With LDA, we obtain for InPd₃ (Pm3̄m) (+0.8% uniaxial strain along [110]) a DOS near E_F (about ±0.2 eV) of 0.852 states/eV per atom and a Fermi-surface average of v_F of 3.415 10⁵ m/s. Calculations on CaHfPt₂ (P4/mmm) with AM05 yield a ΔE_f of -1.0 eV per atom. Calculations on PdRhTa₂ (P4/mmm) with PET-OMat-S (machine-learned potential) yield an isotropic shear modulus μ (Hill approximation) of 69.08 GPa, a modulus of elasticity (Hill average) of 186.7 GPa, an elastic stiffness coefficient c11 of 367.5 GPa, an elastic stiffness coefficient c12 of 98.47 GPa, an elastic stiffness coefficient c13 of 156.0 GPa and an elastic stiffness coefficient c33 of 326.5 GPa. Calculations on F₆InSbV (P3) with LDA yield a largest single-site spin moment (m_max) of 2.978 Bohr magnetons.